Simulation summary

- a free-standing (111) film of 4 cation layers cut from polar orthorhombic (Pca21) HfO2, polar axis c, with 1 × (F⁻ added on the positive face and O replaced by F on the negative face) per 45 Å² cell: r2SCAN+rVV10 (remark: not checked against measurements; the k-mesh can miss a band edge) electron affinity (from the bulk band edge, polarization's positive face) 2.95 eV, electron affinity (from the bulk band edge, polarization's negative face) 2.36 eV